DFT results

Calculations on SrMo4O12 (Im-3m, cubic) with r2SCAN+U yield a shear modulus G of 128 GPa and an E of 322 GPa.

With r²SCAN, we obtain for Ba3Ni2O6 (I4/mmm, tetragonal) a shear modulus G of 51 GPa and an E of 131 GPa.

Calculations on MgB7 (Imma, orthorhombic) with r2SCAN+rVV10 yield a shear modulus G of 196 GPa and an E of 439 GPa.

With r²SCAN, we obtain for Sc2SbS (R-3m, rhombohedral) a shear modulus G of 53 GPa and an E of 131 GPa.

Calculations on BaPt2O6 (P-31m, trigonal) with r²SCAN yield a shear modulus G of 34 GPa and an E of 91 GPa.

Calculations on K3AsSe3 (P213) with r2SCAN+rVV10 yield a shear modulus G of 9 GPa and an E of 23 GPa.

With r²SCAN, we obtain for Y2MgGe2 (P4/mbm, tetragonal) a shear modulus G of 62 GPa and an E of 147 GPa.

Calculations on Hg5Ga2Se8 (I-4m2, tetragonal) with r2SCAN+rVV10 yield a shear modulus G of 16 GPa and an E of 42 GPa.

Calculations on AuBi2 (C2/c, monoclinic) with r²SCAN yield a shear modulus G of 14 GPa and an E of 38 GPa.

Calculations on Hf3Nb2Al3 (P63/mcm, hexagonal) with r²SCAN yield a shear modulus G of 68 GPa and an E of 174 GPa.

With r²SCAN, we obtain for ThHfN2 (R-3m) a shear modulus G of 144 GPa and an E of 354 GPa.

With r²SCAN, we obtain for Ni6Cd2CN (P4/mmm, tetragonal) a shear modulus G of 69 GPa and an E of 187 GPa.